Calculated properties

Calculations on the reaction Sc(Me-amd)Cp2* → Sc(Me-amd)(Cp)* + (Cp)* on Al/Sc-terminated Al3Sc(111) precovered with 3.4 C2H5 per nm² (2.03 nm² cell, Me-amd: N,N'-dimethylacetamidinate) with harmonic transition-state theory on rev-vdW-DF2 (remark: this method missed its lab check on clean surfaces' barriers; may be too fast, as any rise to the separated fragments isn't counted) yield a log10 kf(200 °C) in s⁻¹ of 0.1, a log10 kf(300 °C) in s⁻¹ of 2.1 and a log10 kf(400 °C) in s⁻¹ of 3.5.

With transition-state theory on RPBE with r2SCAN+rVV10's prefactor, we obtain for an isolated Au adatom on strained Mo(110) (in-plane εxx = εyy = −3%) (remark: not checked against measurements) a hopping rate per path in the easiest direction at 25 °C of 6.1e+08 s⁻¹, a hopping rate per path in the easiest direction at 100 °C of 2.3e+09 s⁻¹ and a hopping rate per path in the easiest direction at 250 °C of 1e+10 s⁻¹.